DFT results

compound & space group & system & theory & remark & result \\
\hline
orthorhombic CrCu$_{5}$ & Cmmm, no. 65 & at the lattice parameters of CrPt$_{5}$ & r2SCAN & - & magnetization M 0.73 μB per atom \\
orthorhombic Cd$_{2}$Hg$_{2}$MgTe$_{5}$ & Imm2, no. 44 & +3% (001) biaxial strain & HSE06 & - & cell parameter a 4.773 Å; cell length b 4.773 Å; c-axis length 31.30 Å; crystal density 6.002 g/cm^3; mean nearest-neighbor separation 2.848 Å; minimum first-shell distance around Mg 2.817 Å \\
Cd5HgS3Te3 & Cm & -0.8% biaxial strain in the (001) plane & PET-MAD-S 1.6 (machine-learned potential) & - & mean atomic volume 29.9 Å3/atom \\
hexagonal Au$_{2}$MgY & P6$_{3}$/mmc, no. 194 & - & r2SCAN & - & crystal density 10.02 g/cm^3; mean nearest-neighbor separation 2.846 Å; cell parameter a 4.629 Å; c-axis length 9.060 Å; mean distance between the gold site and the 11 closest atoms 2.983 Å \\
orthorhombic CaCdMg$_{2}$SeTe$_{3}$ & Cmcm, no. 63 & - & sX-LDA & doubtful: it includes the strain energy of another functional's geometry & energy per atom referenced to the Immm atomic arrangement 0.488 meV/atom \\
tetragonal Au$_{5}$Ga$_{3}$ & P4/mmm, no. 123 & at the lattice parameters of Au$_{5}$Al$_{3}$ & r2SCAN & - & DOS within ~0.2 eV of E$_{F}$ 0.274 states/eV per atom \\
MnGaAl & P42/mmc & - & PBEsol & - & bulk modulus B 115 GPa \\
orthorhombic Mg$_{2}$MnN$_{4}$P & Fmm2, no. 42 & - & r2SCAN & - & mean atomic volume 11.1 Å3/atom \\
tetragonal Br$_{6}$CdCs$_{2}$Pd & I4/mmm, no. 139 & - & HSE06 & - & theoretical band gap 2.19 eV \\
orthorhombic BGa$_{2}$N$_{3}$ & Imm2, no. 44 & at 10 GPa & revTPSS & - & hole effective mass (harmonic mean over directions) 0.481 m₀ \\
rhombohedral CGe$_{5}$PbSi$_{4}$Sn & R3, no. 146 & - & PBEsol & - & mean atomic volume 21.3 Å3/atom \\
orthorhombic Ag$_{5}$Al$_{4}$ & Immm, no. 71 & -2.4% (010) biaxial strain & EAM (force field) & doubtful: it relaxed to a cell whose proportions differ from the given one's by over 8% & energy relative to the unstrained structure 9.695 meV/atom; mean in-plane stress σ$_{∥}$ (positive = tensile) -3.867 GPa \\